[r²SCAN+rVV10] LiCrGe2O6 (space group C2/c): formation energy = -2.1 eV/atom
[DFT (PBEsol)] AuGa (space group Pnma), (100) face, slab thickness = 9.1 Å: work function = 4.4 eV
[PET-MAD-S 1.6 (machine-learned potential)] ScHf2Pt2 (space group P4/mbm), neutral Hf on the Sc site, 30-atom cell, chemical potentials of the pure elements: formation energy = 0.3 eV
[DFT (r2SCAN)] CaZn2Al2, (100)-oriented film, roughly 8 Å in thickness, outermost Al sites occupied by Si: work function = 3.9 eV